First-principles data

PtHg2 (P-3m1) by optB86b-vdW => net magnetic moment μ 0.00 Bohr magnetons per atom
carbon diselenide (CSe2) (I-42d) by HSE06 => ΔEf 0.75 eV atom⁻¹
gadolinium oxytelluride (Gd2O2Te) (I4/mmm), temperature: 300 by Boltzmann equation in PET-OMat, on a structure that the potential relaxed and DFT didn't => relative weight of the Wigner coherence term in κ_lat at room temperature (BTE with an ML interatomic potential) 1.45 %, fraction of the scattering of heat-carrying phonons arising from four-phonon (4ph) processes at room temperature in a Boltzmann transport calculation with a machine learning interatomic potential (MLIP) 11.4 %, phonon mean free path at 50% cumulative lattice thermal conductivity at room temperature (BTE, machine-learning potential) 20.1 nm, lattice thermal conductivity along the a axis at room temperature from the Boltzmann transport equation with a machine learning interatomic potential 11.67 W m-1 K-1, κ_lat along the b axis at room temperature from the phonon Boltzmann equation with a machine-learned potential 11.67 W m-1 K-1, κL,c(300 K) from MLIP + phonon BTE 3.86 W m-1 K-1
KTlTe(100) slab (Pnma) by r2SCAN+rVV10 => specific surface energy 0.32 J m⁻²
triberyllium diphosphide (Be3P2) (Ibam) by r²SCAN => average volume per atom 13.6 Å³ per atom
Co17P8 (Fm-3m), (311) surface by r²SCAN => specific surface energy 2.02 J m⁻²
tetratitanium heptaoxide (Ti4O7) (C2/m) by r²SCAN => net magnetic moment μ 0.00 Bohr magnetons per atom
Ca4MgAl10C10 (C2/m) by r2SCANh => average volume per atom 12.6 Å³ per atom
MnF2 (Pa-3) by r²SCAN => density 4.32 g/cm^3, signed distance to the hull of all other phases (positive above) 11 meV/atom, cohesive energy (E_coh) 4.54 eV atom⁻¹; vs measured: MnF2 (P42/mnm): density = 3.891 g/cm³ (298 K), cohesive energy = 294.8 kcal/mol
ScBeSi (P4/nmm) by r²SCAN => density 3.08 g/cm^3, signed distance to the hull of all other phases (positive above) 109 meV/atom, cohesive energy (E_coh) 4.68 eV atom⁻¹, total density of states (TDOS) at EF 0.60 per eV per atom
GaAl2As3(132) slab (Imm2) by r²SCAN => specific surface energy 0.81 J m⁻²
TiRuO4 (Cmmm) by r²SCAN => density 5.59 g/cm^3, signed distance to the hull of all other phases (positive above) 62 meV/atom, cohesive energy (E_coh) 5.92 eV atom⁻¹, total density of states (TDOS) at EF 0.10 per eV per atom
CsSn2GeSb3 (Pnma) by HSE06 => net magnetic moment μ 0.00 Bohr magnetons per atom
CaSnTe2 (P4/mmm) by r2SCAN+rVV10 (remark: without LO-TO splitting) => highest Γ-point phonon frequency 171 cm⁻¹
HgGeS (P2_1/m) by r2SCAN+rVV10 => density 6.96 g/cm^3, signed distance to the hull of all other phases (positive above) 79 meV/atom, cohesive energy (E_coh) 2.73 eV atom⁻¹
Zn4In2As3I5 (Cmm2) by HSE06 with spin-orbit coupling where it matters, averaged at 300 K => average effective mass of holes with the HSE06 hybrid functional 0.70 m0
Zr8Ta3SbO26(11-6) slab (C2) by r²SCAN => specific surface energy 1.37 J m⁻²
Zn2SiS4 (I-4) by G0W0 with spin-orbit coupling => theoretical band gap 4.37 eV
MgZrRhGa (F-43m) by r²SCAN => density 7.30 g/cm^3, signed distance to the hull of all other phases (positive above) 105 meV/atom, cohesive energy (E_coh) 4.51 eV atom⁻¹
MgBe2As2 (P-3m1) by HSEsol (remark: without LO-TO splitting) => highest Γ-point phonon frequency 491 cm⁻¹
PtNbO2 (P-6m2) by r²SCAN => ΔEf -1.79 eV atom⁻¹
Si(SeO3)2 (P-3) by the Bethe-Salpeter equation (on r2SCAN's bands) => Eb^BSE (lowest singlet exciton) 1.221 eV, splitting between the lowest singlet and the lowest bright exciton 166 meV, splitting between the lowest singlet and the first non-dark singlet 166 meV, total oscillator strength of the first bright excitonic transition 1.36 per nm³, polarization-maximized oscillator strength of the lowest bright excitonic transition 2.0 per nm³, exciton singlet–triplet splitting 771.5 meV
Ta4WAs5 (I4_1) by r2SCAN+rVV10 => ΔEf -0.51 eV atom⁻¹
KInSb3P (Pnma) by r²SCAN => ΔEf -0.33 eV atom⁻¹